formula; symmetry; system; theory; remark; result
Zn2CdS3; I-4m2; +2.25% (001) biaxial strain; DFT-LDA; -; "mh* (harmonic average over directions) 0.322 m_e; E_strained − E_unstrained 5.035 meV per atom; avg. in-plane stress (+ = tension) 1.700 GPa"
SnIn2ZnN4; I-4; -; mBJ; -; mh* (harmonic average over directions) 0.272 m_e
La3Si2N3O4; I-4m2; -; r2SCAN meta-GGA; -; mh* (harmonic average over directions) 1.063 m_e
RbKAg2Se2; P4mm; -; HSE06 hybrid DFT; doubtful; mh* (harmonic average over directions) 0.826 m_e
Zn2BeCdS4; R3m; -; r2SCAN meta-GGA; -; mh* (harmonic average over directions) 0.576 m_e
ZnCdMg4S6; P2/m; -; GGA-PBEsol; -; "mh* (harmonic average over directions) 0.743 m_e; Voigt–Reuss–Hill shear modulus 47.56 GPa; VRH-averaged elastic modulus E 119.5 GPa; ν_VRH 0.256; vL (polycrystal) 6.279 km s⁻¹"
CaNa2O2; P-3m1; -; HLE16; doubtful; mh* (harmonic average over directions) 3.934 m_e
Ti3SrBa2O9; P3m1; -; GGA-PBEsol; doubtful; mh* (harmonic average over directions) 1.418 m_e
Al2MgTe4; I-4; -; LAK; -; mh* (harmonic average over directions) 0.446 m_e
Al2GaInSb2As2; Cm; -; DFT-LDA; doubtful: the gap is so narrow that the bands may be inverted; mh* (harmonic average over directions) 0.062 m_e
BaSrLa4Ca2O10; I422; -; TASK; -; mh* (harmonic average over directions) 4.395 m_e
PbSr2; Fm-3m; -; DFT-LDA; -; "mh* (harmonic average over directions) 0.417 m_e; Voigt–Reuss–Hill shear modulus 16.27 GPa; VRH-averaged elastic modulus E 40.90 GPa; C11 55.44 GPa; C12 14.34 GPa"
Mg3BeS2Se2; R3m; -; SG4; -; mh* (harmonic average over directions) 0.619 m_e
GeIBr2; C2/m; -; optB88-vdW; -; mh* (harmonic average over directions) 2.290 m_e
AlAsSiS; P3m1; -; r²SCAN+D3(BJ); -; mh* (harmonic average over directions) 0.496 m_e
PbZn3Te4; P-43m; -; r2SCAN meta-GGA; doubtful: the gap is so narrow that the bands may be inverted; mh* (harmonic average over directions) 0.517 m_e